DFT results

Compound & Space group & Theory & Result \\
\hline
CuF6Sr & P-1, triclinic & r2SCAN & magnitude of the Cu quadrupole coupling constant 70.8 MHz; frequency of the uppermost Cu NQR line 35.5 MHz \\
Mn5O15Y4Zr & P1, triclinic & r2SCAN+U & average electron effective mass 4.00 m_e \\